Relaxed structures from a DFT study of Au on Ga's site at the Ga core of the 30° Shockley partial in GaAs (F-43m)

They can include metastable forms and reference structures, such as a clean host or a free molecule. Learned potentials proposed many of the starting structures, and made any amorphous part.

The defect in the dipole's cell (As288AuGa287), relaxed in r2SCAN:
576
Lattice="21.4436 -19.6645 0.9696 20.3312 19.6645 -0.8532 0 0 16.0337" pbc="T T T"
As 12.494 9.405 -0.358
Ga 28.723 10.226 -0.285
As 17.197 6.132 -0.181
Ga 26.461 6.938 -0.199
As 19.489 9.395 -0.165
As 26.427 9.39 -0.208
Ga 14.83 10.213 -0.235
Ga 21.805 10.208 -0.158
As 14.852 12.672 -0.213
Ga 24.114 13.478 -0.155
As 21.916 2.851 -0.061
Ga 17.263 3.682 -0.113
Ga 24.222 3.668 -0.084
As 24.155 6.121 -0.144
Ga 19.517 6.942 -0.147
As 21.804 12.662 -0.129
Ga 17.182 13.489 -0.139
As 17.244 15.946 -0.058
As 24.137 15.932 -0.084
Ga 19.577 16.778 -0.03
As 12.97 -0.455 0.142
As 19.729 -0.414 0.074
Ga 15.215 0.415 0.056
Ga 22.033 0.399 0.063
Ga 12.988 -2.916 0.286
Ga 26.866 -2.862 0.258
As 29.296 -6.941 0.41
As 31.662 -3.576 0.421
Ga 10.729 -6.302 0.466
Ga 31.622 -6.055 0.503
As 10.757 -3.893 0.472
As 8.392 -7.005 0.594
Ga 6.099 -2.899 0.714
Ga 34.061 -2.846 0.805
As 6.14 -0.425 0.853
Ga 3.902 0.443 0.957
As 34.346 -0.452 1.11
As 41.222 -0.423 1.09
Ga 38.927 0.406 1.146
As 4.219 2.885 1.195
Ga 6.581 3.686 1.262
As 6.636 6.142 1.367
Ga 34.5 3.814 1.465
As 34.558 6.244 1.518
Ga 8.981 6.927 1.558
Ga 11.326 10.249 1.62
Au 32.241 0.605 1.745
As 11.429 2.809 1.682
As 32.242 3.062 1.672
As 13.69 6.129 1.724
Ga 29.917 6.998 1.678
As 29.892 9.439 1.697
As 9.582 -0.62 1.76
Ga 13.745 3.674 1.8
Ga 27.678 3.683 1.846
As 27.627 6.139 1.798
Ga 16.019 6.944 1.808
As 16.001 9.4 1.783
As 22.962 9.389 1.842
Ga 18.326 10.213 1.836
Ga 25.271 10.202 1.804
As 25.263 12.654 1.831
As 18.435 2.857 1.916
As 25.385 2.852 1.925
Ga 20.748 3.671 1.929
As 20.681 6.123 1.866
Ga 22.994 6.936 1.858
As 18.339 12.669 1.866
Ga 20.659 13.487 1.886
Ga 23.025 16.774 1.949
Ga 25.534 0.397 2.036
As 20.709 15.942 1.965
As 16.279 -0.414 2.117
As 23.228 -0.419 2.067
As 30.09 -0.441 2.12
Ga 11.766 0.397 2.075
Ga 18.577 0.409 2.076
As 18.732 -16.791 2.186
Ga 21.041 -15.96 2.162
As 21.105 -13.505 2.242
As 21.048 -3.681 2.196
Ga 16.41 -2.866 2.218
Ga 23.36 -2.87 2.202
Ga 23.423 -12.689 2.256
Ga 16.523 -12.635 2.296
As 16.516 -10.192 2.327
As 23.444 -10.235 2.287
Ga 18.822 -9.389 2.285
Ga 25.767 -9.427 2.333
As 25.755 -6.974 2.311
As 18.795 -6.941 2.272
Ga 14.156 -6.154 2.348
Ga 21.106 -6.132 2.259
As 14.117 -3.701 2.305
As 28.042 -3.714 2.297
Ga 30.356 -2.838 2.346
Ga 28.077 -6.159 2.384
Ga 9.556 -3.008 2.404
As 30.448 -10.263 2.487
Ga 11.877 -9.435 2.461
As 11.862 -6.993 2.491
As 32.788 -6.942 2.54
Ga 7.233 -6.198 2.611
As 7.25 -3.754 2.664
Ga 7.494 0.415 2.74
Ga 35.131 -6.164 2.756
As 35.185 -3.711 2.83
Ga 37.531 -2.884 2.923
As 2.835 -0.425 2.967
Ga 0.551 0.419 3.022
As 37.748 -0.425 3.134
Ga 35.458 0.422 3.106
As 7.797 2.827 3.255
As 35.618 2.885 3.412
Ga 33.382 6.998 3.543
Ga 10.171 3.586 3.608
Ga 31.063 3.838 3.624
As 10.164 6.07 3.595
As 31.055 6.261 3.694
Ga 12.494 6.928 3.702
As 12.495 9.402 3.652
Ga 28.736 10.229 3.718
As 14.929 2.854 3.848
As 17.192 6.124 3.828
Ga 26.465 6.949 3.805
As 19.491 9.393 3.842
As 26.433 9.4 3.799
Ga 14.828 10.214 3.777
Ga 21.808 10.209 3.85
As 14.848 12.674 3.801
As 21.919 2.852 3.944
As 28.826 2.881 3.858
Ga 17.256 3.671 3.899
Ga 24.22 3.67 3.919
As 24.16 6.124 3.861
Ga 19.514 6.938 3.862
As 21.817 12.666 3.878
Ga 17.178 13.488 3.871
Ga 24.13 13.487 3.852
As 24.182 15.946 3.921
Ga 28.888 0.419 4.005
As 17.233 15.945 3.953
Ga 19.562 16.775 3.981
As 19.767 -0.418 4.071
As 26.62 -0.429 4.104
Ga 15.059 0.411 4.09
Ga 22.061 0.402 4.055
As 22.185 -16.784 4.16
Ga 17.587 -15.958 4.207
Ga 24.512 -15.954 4.176
As 17.578 -3.688 4.219
As 24.531 -3.695 4.232
Ga 19.88 -2.869 4.19
As 12.734 -0.434 4.197
As 17.643 -13.498 4.284
As 24.582 -13.5 4.264
Ga 19.952 -12.681 4.255
Ga 26.914 -12.69 4.331
As 19.966 -10.224 4.287
Ga 15.35 -9.406 4.345
Ga 22.282 -9.411 4.288
As 15.328 -6.959 4.338
As 22.264 -6.957 4.273
Ga 17.632 -6.139 4.278
Ga 24.584 -6.149 4.3
Ga 12.941 -2.883 4.298
Ga 26.852 -2.878 4.261
As 13.049 -10.233 4.433
As 26.946 -10.231 4.352
As 29.288 -6.95 4.416
As 31.631 -3.621 4.416
Ga 29.281 -9.419 4.465
Ga 10.671 -6.138 4.483
Ga 31.622 -6.098 4.514
As 10.637 -3.659 4.496
As 8.383 -6.988 4.6
Ga 6.17 -2.901 4.716
Ga 33.991 -2.877 4.815
As 6.418 -0.438 4.811
Ga 4.091 0.416 4.929
As 34.281 -0.415 5.133
As 41.148 -0.425 5.111
Ga 38.859 0.419 5.166
As 4.25 2.872 5.194
Ga 6.598 3.676 5.256
As 6.647 6.136 5.364
Ga 32.174 0.663 5.465
Ga 34.536 3.754 5.456
As 34.53 6.195 5.53
As 32.207 3.045 5.641
Ga 8.987 6.925 5.56
Ga 11.329 10.246 5.631
As 11.388 2.785 5.714
As 13.679 6.112 5.737
Ga 29.898 7.018 5.71
As 29.887 9.453 5.716
Ga 13.726 3.649 5.818
Ga 27.659 3.694 5.848
As 27.614 6.147 5.81
Ga 16.012 6.932 5.817
As 16 9.39 5.789
As 22.962 9.385 5.85
Ga 18.326 10.207 5.842
Ga 25.27 10.197 5.814
As 25.258 12.647 5.845
As 18.441 2.855 5.922
As 25.37 2.854 5.936
Ga 20.752 3.67 5.936
As 20.684 6.121 5.873
Ga 22.996 6.933 5.864
As 18.343 12.664 5.868
Ga 20.663 13.485 5.888
Ga 23.034 16.78 5.941
As 30.113 -0.413 6.045
Ga 18.596 0.407 6.049
As 20.718 15.942 5.96
As 16.304 -0.42 6.064
As 23.179 -0.427 6.095
Ga 25.462 0.4 6.077
As 18.717 -16.784 6.2
Ga 21.033 -15.955 6.174
As 21.037 -3.689 6.211
Ga 16.412 -2.872 6.212
Ga 23.348 -2.877 6.215
As 21.102 -13.5 6.253
Ga 16.504 -12.667 6.305
Ga 23.421 -12.678 6.266
As 16.501 -10.217 6.341
As 23.448 -10.223 6.296
Ga 18.81 -9.405 6.297
Ga 25.775 -9.413 6.345
As 18.785 -6.953 6.287
As 25.77 -6.955 6.321
Ga 14.161 -6.158 6.343
Ga 21.096 -6.142 6.272
As 14.119 -3.706 6.284
As 28.062 -3.676 6.309
Ga 11.629 0.385 6.271
Ga 11.875 -9.438 6.436
As 11.864 -6.998 6.433
Ga 28.099 -6.138 6.395
Ga 30.402 -2.86 6.365
As 30.45 -10.265 6.495
As 32.789 -6.945 6.556
Ga 7.228 -6.212 6.63
Ga 9.524 -3.007 6.621
As 7.226 -3.772 6.709
Ga 35.125 -6.144 6.762
As 35.161 -3.676 6.847
Ga 37.518 -2.881 6.93
As 2.87 -0.417 6.902
Ga 7.356 0.436 6.939
Ga 0.579 0.42 6.972
As 37.667 -0.415 7.149
As 9.52 -0.614 7.251
Ga 35.366 0.451 7.259
As 7.762 2.854 7.283
As 35.594 2.903 7.461
Ga 10.151 3.603 7.63
As 10.157 6.081 7.607
Ga 33.372 6.997 7.561
Ga 31.055 3.758 7.714
As 31.062 6.202 7.684
Ga 12.492 6.93 7.712
As 12.496 9.402 7.661
Ga 28.72 10.229 7.732
As 17.2 6.128 7.835
Ga 26.455 6.94 7.824
As 26.425 9.391 7.811
Ga 14.83 10.216 7.778
As 14.854 12.679 7.796
As 14.951 2.852 7.855
As 28.797 2.887 7.864
Ga 17.265 3.679 7.905
Ga 24.217 3.67 7.937
As 24.151 6.122 7.874
Ga 19.519 6.939 7.869
As 19.491 9.392 7.85
Ga 21.807 10.205 7.858
As 21.807 12.66 7.886
Ga 17.186 13.489 7.871
Ga 24.116 13.476 7.861
As 17.248 15.946 7.945
As 24.14 15.931 7.931
Ga 28.937 0.446 8.024
As 21.913 2.85 7.958
Ga 19.58 16.779 7.978
As 19.721 -0.417 8.093
As 26.66 -0.421 8.074
Ga 15.217 0.414 8.074
Ga 22.021 0.398 8.083
As 22.194 -16.784 8.157
Ga 17.58 -15.958 8.225
Ga 24.522 -15.955 8.172
As 17.56 -3.686 8.23
As 24.534 -3.691 8.239
Ga 19.865 -2.868 8.201
As 12.972 -0.455 8.159
As 17.635 -13.501 8.298
As 24.587 -13.501 8.263
Ga 19.948 -12.683 8.266
Ga 26.922 -12.698 8.332
As 19.966 -10.227 8.296
Ga 22.282 -9.411 8.298
As 15.311 -6.958 8.349
As 22.268 -6.957 8.282
Ga 17.618 -6.139 8.289
Ga 24.588 -6.145 8.309
Ga 12.988 -2.916 8.303
Ga 26.854 -2.87 8.279
As 13.026 -10.218 8.44
As 26.95 -10.234 8.359
Ga 15.336 -9.41 8.355
As 29.291 -6.945 8.429
As 31.643 -3.605 8.447
Ga 29.283 -9.418 8.472
Ga 10.729 -6.303 8.483
Ga 31.622 -6.087 8.526
As 10.757 -3.894 8.49
As 8.39 -7.002 8.611
Ga 6.101 -2.899 8.729
Ga 34.004 -2.808 8.859
As 6.145 -0.425 8.865
Ga 3.909 0.444 8.966
As 41.206 -0.42 9.086
Ga 38.908 0.414 9.136
As 34.139 -0.358 9.242
As 4.223 2.886 9.21
Ga 6.584 3.687 9.278
As 6.638 6.143 9.384
Ga 34.485 3.753 9.511
As 34.525 6.194 9.545
Ga 8.983 6.928 9.575
Ga 11.33 10.248 9.64
As 11.43 2.809 9.7
As 32.187 2.998 9.702
As 13.692 6.128 9.741
Ga 29.903 7.003 9.702
As 29.889 9.442 9.713
As 9.584 -0.62 9.777
Ga 13.746 3.674 9.818
As 27.619 6.137 9.82
Ga 16.021 6.942 9.821
As 16.004 9.396 9.793
Ga 18.328 10.212 9.85
Ga 25.27 10.202 9.824
As 25.262 12.654 9.849
As 18.436 2.856 9.935
As 25.38 2.853 9.948
Ga 20.749 3.67 9.95
Ga 27.674 3.682 9.901
As 20.681 6.123 9.885
Ga 22.993 6.936 9.879
As 22.961 9.389 9.861
As 18.342 12.668 9.877
Ga 20.661 13.486 9.899
As 30.035 -0.412 10.035
As 20.712 15.942 9.973
Ga 23.027 16.774 9.961
As 16.279 -0.415 10.136
As 23.211 -0.423 10.089
Ga 11.767 0.397 10.092
Ga 18.577 0.408 10.098
Ga 25.508 0.401 10.073
As 18.727 -16.789 10.203
Ga 21.041 -15.958 10.175
As 21.042 -3.687 10.214
Ga 16.409 -2.868 10.236
Ga 23.354 -2.874 10.224
As 21.104 -13.503 10.258
Ga 16.498 -12.667 10.319
Ga 23.425 -12.685 10.272
As 16.501 -10.218 10.346
As 23.448 -10.229 10.304
Ga 18.81 -9.405 10.303
As 18.788 -6.953 10.29
As 25.765 -6.96 10.33
Ga 21.1 -6.139 10.277
As 14.116 -3.703 10.322
As 28.049 -3.685 10.322
Ga 25.773 -9.417 10.351
Ga 14.155 -6.157 10.366
Ga 28.092 -6.142 10.407
Ga 9.555 -3.007 10.421
Ga 30.369 -2.831 10.37
Ga 32.167 0.657 10.415
As 30.45 -10.262 10.505
Ga 11.875 -9.439 10.48
As 11.861 -6.996 10.508
As 32.795 -6.941 10.563
Ga 7.231 -6.194 10.628
As 7.249 -3.751 10.681
Ga 35.137 -6.153 10.761
As 35.194 -3.694 10.836
Ga 7.493 0.415 10.757
Ga 37.55 -2.889 10.931
As 2.841 -0.425 10.97
Ga 0.559 0.422 11.016
As 37.79 -0.434 11.128
Ga 35.506 0.372 11.205
As 7.797 2.827 11.272
As 35.618 2.859 11.456
Ga 10.171 3.585 11.625
As 10.165 6.069 11.612
Ga 33.379 6.992 11.575
Ga 31.088 3.849 11.729
As 31.05 6.265 11.702
Ga 12.494 6.928 11.719
As 12.496 9.401 11.671
Ga 28.732 10.235 11.734
As 17.192 6.125 11.845
Ga 26.465 6.946 11.833
As 26.432 9.399 11.818
Ga 14.831 10.208 11.784
As 14.855 12.665 11.801
As 14.929 2.854 11.866
As 28.847 2.86 11.885
Ga 17.256 3.672 11.917
Ga 24.225 3.669 11.949
As 24.16 6.124 11.882
Ga 19.513 6.939 11.88
As 19.489 9.395 11.859
Ga 21.807 10.211 11.868
As 21.815 12.668 11.895
Ga 17.183 13.484 11.883
Ga 24.128 13.489 11.869
As 24.178 15.948 11.938
As 21.922 2.853 11.965
As 17.244 15.939 11.963
Ga 19.569 16.773 11.991
As 19.769 -0.418 12.094
As 26.636 -0.423 12.112
Ga 15.058 0.411 12.108
Ga 22.064 0.402 12.086
Ga 28.924 0.38 12.072
As 22.187 -16.782 12.171
Ga 17.579 -15.961 12.228
Ga 24.514 -15.951 12.189
As 17.578 -3.689 12.236
Ga 19.879 -2.869 12.209
As 12.734 -0.434 12.215
As 17.64 -13.502 12.304
As 24.586 -13.497 12.279
Ga 19.95 -12.682 12.272
Ga 26.917 -12.685 12.346
As 19.965 -10.225 12.304
Ga 22.282 -9.41 12.305
As 22.266 -6.956 12.29
Ga 17.631 -6.14 12.296
Ga 24.587 -6.146 12.319
As 24.533 -3.693 12.25
Ga 12.941 -2.882 12.314
Ga 26.853 -2.869 12.296
As 13.049 -10.237 12.45
As 26.951 -10.224 12.369
Ga 15.349 -9.409 12.363
As 15.327 -6.961 12.354
As 29.3 -6.935 12.435
As 31.662 -3.585 12.437
Ga 29.286 -9.408 12.481
Ga 10.669 -6.137 12.499
Ga 31.631 -6.069 12.528
As 10.636 -3.658 12.512
As 8.381 -6.984 12.616
Ga 6.166 -2.9 12.733
Ga 34.051 -2.847 12.849
As 6.413 -0.436 12.827
Ga 4.085 0.417 12.944
Ga 32.271 0.652 12.913
As 41.187 -0.428 13.108
As 34.411 -0.432 13.24
Ga 38.915 0.42 13.162
As 4.247 2.873 13.209
Ga 6.596 3.676 13.272
As 6.647 6.136 13.38
Ga 34.518 3.752 13.492
As 34.538 6.196 13.553
Ga 8.987 6.927 13.576
Ga 11.327 10.255 13.646
As 11.387 2.786 13.731
As 32.234 2.984 13.675
Ga 29.899 7.026 13.725
As 29.886 9.459 13.726
Ga 13.725 3.65 13.835
As 13.679 6.112 13.754
As 27.623 6.134 13.828
Ga 16.011 6.935 13.833
As 15.998 9.393 13.805
Ga 25.269 10.199 13.832
As 18.441 2.858 13.94
Ga 27.689 3.672 13.883
As 20.683 6.123 13.891
Ga 22.995 6.935 13.883
As 22.96 9.387 13.868
Ga 18.324 10.209 13.86
As 25.256 12.649 13.862
As 18.34 12.666 13.888
Ga 20.66 13.488 13.907
As 30.267 -0.343 14.037
As 25.388 2.852 13.958
Ga 20.752 3.671 13.955
As 20.714 15.944 13.98
Ga 23.03 16.781 13.96
As 16.304 -0.419 14.082
As 23.207 -0.422 14.115
Ga 18.596 0.409 14.068
Ga 25.503 0.398 14.109
As 18.724 -16.782 14.214
Ga 21.036 -15.952 14.186
As 21.041 -3.686 14.228
Ga 16.412 -2.87 14.228
Ga 23.353 -2.873 14.234
As 21.107 -13.497 14.267
Ga 16.506 -12.662 14.326
Ga 23.425 -12.675 14.281
As 23.453 -10.219 14.312
Ga 18.813 -9.402 14.315
As 18.788 -6.95 14.303
As 25.778 -6.948 14.337
Ga 21.1 -6.138 14.288
As 14.12 -3.705 14.299
As 28.086 -3.658 14.326
Ga 11.627 0.385 14.288
As 16.505 -10.212 14.358
Ga 25.779 -9.406 14.362
As 11.864 -6.994 14.447
Ga 14.161 -6.156 14.359
Ga 28.107 -6.119 14.413
Ga 30.419 -2.782 14.372
As 30.451 -10.263 14.51
Ga 11.876 -9.434 14.451
As 32.789 -6.936 14.572
Ga 7.226 -6.211 14.648
Ga 9.522 -3.006 14.638
As 7.224 -3.771 14.727
Ga 35.139 -6.174 14.767
As 35.201 -3.729 14.844
Ga 37.541 -2.885 14.945
As 2.869 -0.416 14.922
Ga 0.578 0.421 14.995
Ga 7.35 0.436 14.957
As 37.796 -0.429 15.149
As 9.516 -0.613 15.268
Ga 35.529 0.43 15.259
As 7.758 2.854 15.3
As 35.617 2.898 15.477
Ga 10.148 3.604 15.647
As 10.155 6.081 15.623
Ga 33.375 7.014 15.573
Ga 31.107 3.77 15.727
As 31.069 6.216 15.685
Ga 12.489 6.933 15.727
As 14.95 2.853 15.872
As 28.847 2.87 15.889
As 26.737 -0.41 16.092
Ga 29.067 0.418 16.066
As 22.192 -16.783 16.174
Ga 17.582 -15.952 16.242
Ga 24.521 -15.956 16.189
As 17.563 -3.681 16.246
Ga 19.869 -2.865 16.217
As 17.649 -13.493 16.314
As 24.587 -13.501 16.279
Ga 19.956 -12.677 16.281
Ga 26.922 -12.697 16.348
As 19.972 -10.221 16.313
Ga 22.287 -9.407 16.313
As 22.273 -6.952 16.297
Ga 17.622 -6.133 16.305
Ga 24.592 -6.14 16.324
As 24.544 -3.685 16.253
As 26.951 -10.233 16.375
Ga 15.341 -9.4 16.37
As 15.314 -6.95 16.364
As 13.031 -10.203 16.454
Ga 29.285 -9.413 16.487
